Computed values

At the SCAN level, SrAl2ZrO6 (space group P4/mmm) shows a CBM effective mass of 0.64 m₀.
At the revPBE level, C4Mo3Si2Ta3 (space group No. 164) shows a near-Fermi-level density of states (DOS, window half-width ≈ 0.4 eV) of 0.538 states/eV per atom.